crystal	system	theory	remark	O 1s binding energy shift in the initial-state approximation, relative to the O mean in the pristine film [eV]	initial-state O 1s core-level shift (CLS) from the same atom's binding energy in the pristine structure [eV]
a-InGaZnO4 (low density, 5.24 g/cc)	O atom (bonded to 2 In and 2 Zn; 3.53 Å from the defect) at interstitial H (charge +1; as a hydroxyl; nearest metals Zn at 2.5 Å, Zn at 2.6 Å, Zn at 2.6 Å, In at 2.7 Å and In at 3.2 Å)	DFT (r2SCAN)	not checked against measurements; a learned potential made the glass; includes a lasting rearrangement of the glass; without the cell's charged background, about 0.2 eV higher per unit of positive charge; with the core hole its sign may differ	0.11	0.12